Simulation summary

Within PBE+D3, barium cuprate (BaCuO₂) (Cmcm) is found to have a calculated energy gap of 0.5 eV. Within r2SCANh, CuMg₂AlSe₄ (I4̄) is found to have a calculated energy gap of 2.7 eV.